MgPd3Sc2 in P4/mmm, #123, P = 2.5 GPa
functional: HSE06
frequency of the lowest Γ-point optical mode (negative values denote imaginary frequencies): 85.37 cm⁻¹

ordered Mg0.5Cd0.5S in I4_1/amd, #141
functional: HSE06
average volume per atom: 19 Å3/atom

La2Si in Cmcm
functional: PBEsol
frequency of the lowest Γ-point optical mode (negative values denote imaginary frequencies): 18.27 cm⁻¹

NbRu5Si4 in P4/mmm
functional: HSE06
remark: doubtful
density of states within about 0.2 eV of the Fermi energy: 0.288 states/eV per atom

CoF6Rb in R-3m, #166
functional: PBEsol
C13: 6.85 GPa
C33: 35.12 GPa
C44: 3.27 GPa
Poisson's ratio (Hill): 0.328
vL (polycrystal): 2.603 km/s
transverse wave speed cT in a polycrystalline solid: 1.317 km/s

AlBa3O in Pm-3m, #221, lattice fixed to that of Ca3AlO
functional: HSE06
calculated bandgap: 0.0 eV

CuIn3Mg3Rh2 in P-62m, #189
functional: PBEsol
bulk resistivity at room temperature: 18 μΩ cm

Al3Ga5Si4O20 in P1
functional: PBEsol
remark: doubtful: the cell isn't fully relaxed
vL (polycrystal): 7.767 km/s
transverse wave speed cT in a polycrystalline solid: 4.336 km/s
elastic-constant Debye temperature TD: 639.1 K

ScZn2Ge in P4/mmm
functional: PET-MAD-S 1.6 (machine-learned potential)
C44: 44.32 GPa
Poisson's ratio (Hill): 0.286
vL (polycrystal): 4.806 km/s
transverse wave speed cT in a polycrystalline solid: 2.630 km/s
elastic-constant Debye temperature TD: 343.5 K

ordered Mg0.5Hg0.5S0.25Se0.75 in P3m1, #156
functional: vdW-DF-cx
frequency of the lowest Γ-point optical mode (negative values denote imaginary frequencies): 11.89 cm⁻¹

KLi2Sb in Fm-3m, #225
functional: HSE06
remark: without LO-TO splitting
ω_max(Γ): 248 cm⁻¹

Ga3Al3Sb4As2 in P3m1
functional: r²SCAN
frequency of the lowest Γ-point optical mode (negative values denote imaginary frequencies): 32.98 cm⁻¹
average lattice thermal conductivity at 300 K: 26.84 W/m·K
300 K lattice thermal conductivity (LTC) transverse to the c axis: 30.80 W/m·K
average κL at 300 K (isotopically pure): 27.34 W/m·K

BaMnSO in P21/m, +2% biaxial strain in the (010) plane
functional: AK13
net magnetic moment μ: 0.0 μ_B/atom

Br6CsI in R-3m, #166
functional: PBEsol
remark: doubtful: two programs disagree under PBEsol
mean electronic dielectric constant ε∞: 8.182
orientationally averaged refractive index in the long-wavelength limit: 2.860

ordered Mg0.375Cd0.125Zn0.5Se in P3m1, #156, lattice fixed to that of Mg3CdZn4S8
functional: r²SCAN
mean nearest-neighbor separation: 2.382 Å
average Se-site bond length (4 nearest neighbors): 2.407 Å

MnRu4Ga3 in R-3m
functional: r2SCAN+rVV10
remark: not the ground state
net magnetic moment μ: 0.3 μ_B/atom

AuCdNi2 in P4/mmm, #123, uniaxial strain ε = -1% along [100]
functional: HSE06
remark: without LO-TO splitting
ω_max(Γ): 220 cm⁻¹

Ta3In in P4/mmm
functional: HSE06
C13: 120.7 GPa
C33: 238.1 GPa
C44: 106.6 GPa
Poisson's ratio (Hill): 0.282
vL (polycrystal): 4.430 km/s
transverse wave speed cT in a polycrystalline solid: 2.440 km/s

Bi7O12Sb in P1, #1
functional: TASK
me*: 0.57 m0

ordered Ga0.25Al0.75N in P3m1, #156, uniaxial strain ε = +2.4% along [0001]
functional: PET-MAD-S 1.6 (machine-learned potential)
E_strain: 6.431 meV per atom
σ (uniaxial, tension positive): 8.103 GPa

Al4CuInO8 in F-43m, #216
functional: GW (G₀W₀@r2SCAN)
calculated bandgap: 1.5 eV

O4TeZn in P2/c, #13, P = 8 GPa
functional: r²SCAN
calculated bandgap: 1.6 eV

Ca3Cd2 in P-3m1
functional: r2SCAN+SOC
ΔHf: -0.3 eV atom⁻¹

F2Hg in Pnma, #62, +3% strain along [100], no Poisson relaxation
functional: r²SCAN
frequency of the lowest Γ-point optical mode (negative values denote imaginary frequencies): 35.16 cm⁻¹